Computed values

reduced-density amorphous InGaZnO4 (ρ = 5.24 g cm⁻³), In atom (bonded to 6 O; 3.13 Å from the defect) at interstitial H (charge -1; as a hydroxyl; nearest metals Ga at 2.5 Å, Zn at 2.5 Å, In at 2.7 Å, Zn at 3.0 Å and In at 3.1 Å)
functional: HSE06 on r2SCAN geometries
remark: such values missed their lab check, which had only other elements; a learned potential made the glass; it may ionize in a larger cell; metals trap two of the electrons, and in HSE06 such forms are almost never as stable as charge +1; includes a lasting rearrangement of the glass; the sign means little, as η is near 1
QCC C_Q for In-115: 164 MHz

amorphous In2O3, In atom (bonded to 5 O; 3.33 Å from the defect) at an O vacancy holding two H (charge 0; as two H on metals; the missing O was bonded to 4 In; nearest metals In at 2.1 Å, In at 2.4 Å, In at 2.7 Å, In at 2.8 Å and In at 3.5 Å)
functional: LAK on r2SCAN geometries
remark: such values missed their lab check, which had only other elements; a learned potential made the glass; includes a lasting rearrangement of the glass
QCC C_Q for In-115: -276 MHz

a-InGaO (In:Ga = 3:1), In atom (with a share of the trapped electrons; neighbours O at 2.06, 2.13, 2.23 and 2.27 Å; nearest metal In at 2.71 Å; 2.03 Å from the defect) at an O vacancy holding one H (charge -1; as H on metal; the missing O was bonded to 2 In and 1 Ga; nearest metals In at 2.0 Å, In at 2.0 Å, In at 3.4 Å, In at 3.4 Å and In at 3.5 Å)
functional: HSE06 on r2SCAN geometries
remark: such values missed their lab check, which had only other elements; a learned potential made the glass; metals trap two of the electrons, and in HSE06 such forms are almost never as stable as charge +1
QCC C_Q for In-115: 342 MHz
electric-field-gradient (EFG) asymmetry η: 0.83

a-InZnO (In:Zn = 1:1), In atom (bonded to 6 O; 3.83 Å from the defect) at interstitial H (charge +1; as a hydroxyl; nearest metals Zn at 2.4 Å, In at 2.5 Å, Zn at 2.6 Å, In at 2.7 Å and Zn at 2.7 Å)
functional: HSE06 on r2SCAN geometries
remark: such values missed their lab check, which had only other elements; a learned potential made the glass; includes a lasting rearrangement of the glass; the sign means little, as η is near 1
QCC C_Q for In-115: 199 MHz